Within GGA-PBE, NbWMo2 (space group Cmm2) (+3% uniaxial strain along [100]) is found to have an average DOS within approximately ±0.2 eV of the Fermi level of 0.511 states/eV per atom, an average Fermi velocity of 6.685 10⁵ m/s, a strain energy of 15.48 meV atom⁻¹ and a stress along the uniaxial loading direction (positive for tension) of 9.583 GPa. MnRu3 (space group P4/mmm) (on the lattice of MnFe3) was studied in GGA-PBE, where its average DOS within approximately ±0.2 eV of the Fermi level equals 1.140 states/eV per atom, its average Fermi velocity equals 3.488 10⁵ m/s, its spin polarization near E_F equals 15.86 % and its largest on-site spin moment equals 1.840 μB.